Calculated properties

According to r2SCAN+D3(BJ)-ATM, the (101̄1) surface plane of In₃Ti₃Sc [P6₃/m, no. 176] (7.8 Å thick film) has a WF of 4.0 eV.
According to HSE03, the (110) surface plane of GaCu₂Ti [Fm3̄m, no. 225] (8.4 Å thick film) has a WF of 4.7 eV.